Calculated properties

| compound | symmetry | functional | remark | magnetization M [μ_B/atom] |
|---|---|---|---|---|
| Sr₂ZnSiS₅ | Pbca, orthorhombic | r²SCAN | - | 0.0 |
| Mn₂Au₃Si | P2₁/m, monoclinic | r²SCAN | - | 0.0 |
| Li₈FeCo₇Ge₈ | P4̄m2, tetragonal | r²SCAN | the magnetic order is undecided | 0.1 |
| MnGaAlTe3Se | P1 | r²SCAN+rVV10 | - | 0.0 |